With r2SCAN, we obtain for La4Cu4O4Se3S in P4mm, tetragonal (remark: signs depend on the cell's orientation) a piezoelectric stress coefficient (e15) of -0.08 C/m², a piezoelectric stress coefficient (e31) of -0.03 C/m² and a piezoelectric stress coefficient (e33) of -0.07 C/m².

Calculations on Fe6OF11 in Cm, monoclinic with r²SCAN+U and HSE06 (remark: signs depend on the cell's orientation) yield a piezoelectric stress coefficient (e31) of -0.03 C/m², a piezoelectric stress coefficient (e32) of -0.03 C/m², a piezoelectric stress coefficient (e33) of 0.08 C/m² and a piezoelectric stress coefficient (e35) of 0.08 C/m².

Calculations on Ba3MgMo2O9 in C2, monoclinic with r²SCAN+U and HSE06 (remark: signs depend on the cell's orientation) yield a piezoelectric stress coefficient (e34) of -0.25 C/m² and a piezoelectric stress coefficient (e36) of 0.25 C/m².

With r2SCAN, we obtain for CaScAlSiO6 in C2, monoclinic (remark: signs depend on the cell's orientation) a piezoelectric stress coefficient (e34) of 0.07 C/m² and a piezoelectric stress coefficient (e36) of -0.08 C/m².

With r2SCAN, we obtain for TlBe2(BO3)F2 in R32, rhombohedral (remark: signs depend on the cell's orientation) a piezoelectric stress coefficient (e11) of -0.05 C/m² and a piezoelectric stress coefficient (e14) of -0.01 C/m².

With r2SCAN, we obtain for SrWN3 in P1, triclinic (remark: signs depend on the cell's orientation) a piezoelectric stress coefficient (e21) of -0.03 C/m², a piezoelectric stress coefficient (e22) of -1.00 C/m², a piezoelectric stress coefficient (e23) of -0.11 C/m², a piezoelectric stress coefficient (e24) of 0.15 C/m², a piezoelectric stress coefficient (e25) of 0.14 C/m² and a piezoelectric stress coefficient (e26) of 0.29 C/m².

Calculations on BiTa7O19 in P-6c2, hexagonal with r2SCAN (remark: signs depend on the cell's orientation) yield a piezoelectric stress coefficient (e22) of -0.62 C/m².

With r²SCAN+U and HSE06, we obtain for Mn2FeGaO6 in P1 (remark: signs depend on the cell's orientation) a piezoelectric stress coefficient (e21) of 0.45 C/m², a piezoelectric stress coefficient (e22) of 0.00 C/m², a piezoelectric stress coefficient (e23) of 0.32 C/m², a piezoelectric stress coefficient (e24) of -0.97 C/m², a piezoelectric stress coefficient (e25) of 0.01 C/m² and a piezoelectric stress coefficient (e26) of 0.01 C/m².

Calculations on ordered Mg0.5Zn0.5O in Pna2_1, orthorhombic with r2SCAN (remark: signs depend on the cell's orientation) yield a piezoelectric stress coefficient (e15) of 0.45 C/m², a piezoelectric stress coefficient (e24) of 0.45 C/m², a piezoelectric stress coefficient (e31) of 0.63 C/m², a piezoelectric stress coefficient (e32) of 0.63 C/m² and a piezoelectric stress coefficient (e33) of -1.45 C/m².

With r²SCAN+U and HSE06, we obtain for SrCoAsO6 in P312, trigonal (remark: signs depend on the cell's orientation) a piezoelectric stress coefficient (e14) of -0.04 C/m² and a piezoelectric stress coefficient (e22) of -0.09 C/m².

With r²SCAN+U and HSE06, we obtain for CoTiV4O12 in C2, monoclinic (remark: signs depend on the cell's orientation) a piezoelectric stress coefficient (e14) of -0.10 C/m², a piezoelectric stress coefficient (e16) of -0.44 C/m², a piezoelectric stress coefficient (e21) of -0.90 C/m², a piezoelectric stress coefficient (e22) of -0.26 C/m², a piezoelectric stress coefficient (e23) of 0.22 C/m² and a piezoelectric stress coefficient (e25) of 0.26 C/m².

Calculations on Cu2Al2SeS3 in C2, monoclinic with r2SCAN (remark: signs depend on the cell's orientation) yield a piezoelectric stress coefficient (e14) of -0.03 C/m², a piezoelectric stress coefficient (e16) of 0.08 C/m², a piezoelectric stress coefficient (e21) of 0.08 C/m², a piezoelectric stress coefficient (e22) of -0.05 C/m², a piezoelectric stress coefficient (e23) of -0.13 C/m² and a piezoelectric stress coefficient (e25) of -0.06 C/m².

Calculations on La3VO6 in Cmc2_1, orthorhombic with r²SCAN+U and HSE06 (remark: signs depend on the cell's orientation) yield a piezoelectric stress coefficient (e15) of 0.18 C/m², a piezoelectric stress coefficient (e24) of -0.07 C/m², a piezoelectric stress coefficient (e31) of -0.26 C/m², a piezoelectric stress coefficient (e32) of -0.38 C/m² and a piezoelectric stress coefficient (e33) of 0.05 C/m².

Calculations on benitoite-type BaSnSi3O9 with r2SCAN (remark: signs depend on the cell's orientation) yield a piezoelectric stress coefficient (e22) of 0.17 C/m².

With r2SCAN, we obtain for Cu2InAlSeS3 in P1, triclinic (remark: signs depend on the cell's orientation) a piezoelectric stress coefficient (e31) of 0.01 C/m², a piezoelectric stress coefficient (e32) of 0.00 C/m², a piezoelectric stress coefficient (e33) of 0.00 C/m², a piezoelectric stress coefficient (e34) of 0.00 C/m², a piezoelectric stress coefficient (e35) of -0.01 C/m² and a piezoelectric stress coefficient (e36) of 0.21 C/m².

With r2SCAN, we obtain for CsAs4F13 in I-4, tetragonal (remark: signs depend on the cell's orientation) a piezoelectric stress coefficient (e14) of -0.10 C/m², a piezoelectric stress coefficient (e15) of -0.34 C/m², a piezoelectric stress coefficient (e31) of -0.47 C/m² and a piezoelectric stress coefficient (e36) of -0.30 C/m².

With r²SCAN and HSE06, we obtain for Sr2RhRuO8 in P1, triclinic (remark: signs depend on the cell's orientation) a piezoelectric stress coefficient (e11) of 0.26 C/m², a piezoelectric stress coefficient (e12) of -0.47 C/m², a piezoelectric stress coefficient (e13) of 0.14 C/m², a piezoelectric stress coefficient (e14) of -0.30 C/m², a piezoelectric stress coefficient (e15) of -0.13 C/m² and a piezoelectric stress coefficient (e16) of -0.01 C/m².

With r²SCAN+rVV10 and r²SCAN, we obtain for MgGeF4 in C2, monoclinic (remark: signs depend on the cell's orientation) a piezoelectric stress coefficient (e34) of 0.19 C/m² and a piezoelectric stress coefficient (e36) of -0.29 C/m².

Calculations on NdTa7O19 in P-6c2 with r2SCAN (remark: signs depend on the cell's orientation) yield a piezoelectric stress coefficient (e22) of 0.05 C/m².

Calculations on Cu2ZnSiTe2Se2 in Fmm2, orthorhombic with r2SCAN (remark: signs depend on the cell's orientation) yield a piezoelectric stress coefficient (e15) of 0.09 C/m², a piezoelectric stress coefficient (e24) of -0.04 C/m², a piezoelectric stress coefficient (e31) of 0.11 C/m², a piezoelectric stress coefficient (e32) of -0.08 C/m² and a piezoelectric stress coefficient (e33) of 0.04 C/m².

Calculations on V6O7F5 in P1, triclinic with r²SCAN+U and HSE06 (remark: signs depend on the cell's orientation) yield a piezoelectric stress coefficient (e11) of 0.11 C/m², a piezoelectric stress coefficient (e12) of -0.17 C/m², a piezoelectric stress coefficient (e13) of 0.05 C/m², a piezoelectric stress coefficient (e14) of 0.04 C/m², a piezoelectric stress coefficient (e15) of -0.27 C/m² and a piezoelectric stress coefficient (e16) of -0.25 C/m².

With r²SCAN+rVV10 and PBEsol+U, we obtain for Zn4MnTe5 in Cm (remark: signs depend on the cell's orientation) a piezoelectric stress coefficient (e11) of -0.04 C/m², a piezoelectric stress coefficient (e12) of 0.03 C/m², a piezoelectric stress coefficient (e13) of 0.02 C/m², a piezoelectric stress coefficient (e15) of -0.01 C/m², a piezoelectric stress coefficient (e24) of 0.03 C/m² and a piezoelectric stress coefficient (e26) of 0.02 C/m².

Calculations on ordered Mg0.8Cd0.2S in P3m1, trigonal with r2SCAN (remark: signs depend on the cell's orientation) yield a piezoelectric stress coefficient (e15) of 0.19 C/m², a piezoelectric stress coefficient (e22) of -0.02 C/m², a piezoelectric stress coefficient (e31) of 0.25 C/m² and a piezoelectric stress coefficient (e33) of -0.59 C/m².

With r2SCAN, we obtain for Zr2Pd2InSb in I-42d, tetragonal (remark: signs depend on the cell's orientation) a piezoelectric stress coefficient (e14) of -0.10 C/m² and a piezoelectric stress coefficient (e36) of -0.09 C/m².